DFT results

When a Zn atom (neighbours O at 1.87, 1.91 and 2.00 Å; nearest metal Zn at 2.87 Å; 4.93 Å from the defect) at an O vacancy holding one H (charge 0; as H on metal; the missing O was bonded to 4 Zn; nearest metals Zn at 1.8 Å, Zn at 1.8 Å, Zn at 2.2 Å, Zn at 2.7 Å and Zn at 3.3 Å) in amorphous Ga-Zn oxide (Ga:Zn = 1:5) is calculated with r²SCAN (remark: not checked against measurements; a learned potential made the glass; it may ionize in a larger cell; the isotropic part lacks core polarization; this form is never the stable one in HSE06), the A_iso(⁶⁷Zn) is 14.1 MHz, the principal ⁶⁷Zn hyperfine coupling constant of smallest magnitude is 13.8 MHz, the ⁶⁷Zn hyperfine tensor eigenvalue of second-largest magnitude is 14.1 MHz and the principal ⁶⁷Zn HFCC (largest in magnitude) is 14.4 MHz.
When triethylaluminium adsorbed on a full inhibitor layer of aniline (bound by aniline → C6H6N* + ½ H2; 1.9 per nm²), less one molecule per cell, on Ru(0001) (clean surface) (slab cell with a surface area of 1.57 nm²) is calculated with transition-state theory on r2SCAN+rVV10 (remark: not checked against measurements; with estimated vibrations), the Arrhenius parameter E_a of molecular desorption at 250 °C is 2.76 eV, the log10 of the frequency factor for molecular desorption in s⁻¹ at 250 °C is 19.9, the log10 k_des (k_des in s⁻¹) for desorption of the intact molecule at 150 °C is -13.0, the log10 k_des (k_des in s⁻¹) for desorption of the intact molecule at 250 °C is -6.7 and the log10 k_des (k_des in s⁻¹) for desorption of the intact molecule at 350 °C is -2.4.